DFT results

| formula | symmetry | case | theory | remark | axial ⁹¹Zr hyperfine coupling b (A∥ = a + 2b) [MHz] |
|---|---|---|---|---|---|
| hafnium zirconate | Pc | substitutional F on the O site next to substitutional Ti on the Hf site, polar orthorhombic phase, Hf and Zr in alternate (001) planes, charge +2, spin 1/2, on the O site with 1 Hf and 2 Zr at a mean 2.11 Å, about C1 symmetry, nucleus: Zr with 7 O at 2.02 to 2.36 Å, 2.36 Å from the atom with the most spin | HSE06 | hardly checked against measurements for such a metal; the isotropic part lacks core polarization | -0.62 |
| monoclinic zirconium oxide | - | substitutional F on the O site next to substitutional N on the O site, charge +1, spin 1/2, on the O site with 3 Zr at a mean 2.09 Å and the O site with 3 Zr at a mean 2.09 Å, about C1 symmetry, nucleus: Zr with 6 O at 2.06 to 2.30 Å and 1 N at 2.15 Å, 2.15 Å from the atom with the most spin | DD-PBE0 on HSE06 geometries | this charge is never the stable one; the isotropic part lacks core polarization | -1.79 |